According to transition-state theory on rev-vdW-DF2//r2SCAN+rVV10, tetrakis(dimethylamido)hafnium adsorbed on a full inhibitor layer of aniline (bound by aniline → C6H6N* + H*; 2.7 per nm²), less one molecule per cell, on bare NiSi(010), in the setting Pnma, whose b is the shortest axis (1.13 nm² cell, gas at 10 Pa) (remark: not checked against measurements; the slab has a lower form; with estimated vibrations) has a log10 of the equilibrium fractional coverage by the intact molecule at 250 °C, ignoring reactions of -6.5.